Simulation summary

Q: What does r2SCAN give for Ru (Fm-3m) (in tension along [100], other stresses relaxed) (remark: past the first instability in r2SCAN)?
A: The length of the most stretched Ru–Ru bond at 22.5% tensile strain is 2.935 Å, the length of the most stretched Ru–Ru bond at 25% tensile strain is 2.967 Å, the length of the most stretched Ru–Ru bond at 27.5% tensile strain is 2.999 Å and the length of the most stretched Ru–Ru bond at 30% tensile strain is 3.033 Å.